crystal & method & remark & thermochemical threshold E_th(0 K) [eV] \\
\hline
gas-phase dissociative electron attachment e⁻ + Hf(CH2SiMe3)Cl3 → Hf(CH2SiMe3)Cl2⁻ + Cl & ωB97M-V//ωB97X-D3(BJ) & not checked against measurements & 4.30 \\